DFT results

At the HSE06 hybrid DFT level, HgLaScCd (F-43m, cubic) shows a density of states within about 0.2 eV of the Fermi energy of 0.784 states/eV per atom, a mean Fermi speed of 3.961 10⁵ m/s, a G_VRH of 25.72 GPa, a Young's modulus (Voigt–Reuss–Hill average) of 67.73 GPa, a single-crystal elastic constant C11 of 85.88 GPa and a single-crystal elastic constant C12 of 49.41 GPa.

At the DFT (PBEsol) level, CaCu2As2 (I4/mmm, tetragonal) shows a ΔH_f of -0.50 eV atom⁻¹.

At the PET-OMat-S (machine-learned potential) level, Sr2Au3Pb (R-3m) shows a V/N of 25.9 Å³ per atom.

According to revTPSS, WVTe4 (P-6m2, hexagonal) has a largest single-site spin moment (m_max) of 0.980 Bohr magnetons.